Computed values

A neutral Bi vacancy (V_Bi) (10-fold site) in Bi3Sr2 [Pnna] (Bi-rich limit, 40-atom supercell) was studied in hybrid DFT (HSE06) (remark: doubtful: it includes the strain energy of another functional's geometry), where its E_f equals 1.15 eV. Within DFT (PBEsol), a neutral Al antisite on the In site (Al_In) in AlInB2N4 [Pm] (32-atom supercell, referenced to the pure elements) is found to have an E_f of -3.79 eV.